Within the RPA on a second structure type (on r2SCAN's orbitals), CsNaSe (P4/nmm, tetragonal) is found to have a ΔE_RPA (half-Heusler) of 255 meV atom⁻¹.
Within the RPA on a second structure type (on r2SCAN's orbitals), LiZrSn (P4/nmm, tetragonal) is found to have a ΔE_RPA (half-Heusler) of 397 meV atom⁻¹ and an absolute RPA energy difference from the half-Heusler structure of 397 meV atom⁻¹.
Within the RPA on a second structure type (on r2SCAN's orbitals), RhPdP (P4/nmm, tetragonal) is found to have a ΔE_RPA (half-Heusler) of 86 meV atom⁻¹.
CoPdP (P4/nmm, tetragonal) was studied in the RPA on a second structure type (on r2SCAN's orbitals), where its ΔE_RPA (half-Heusler) equals 255 meV atom⁻¹.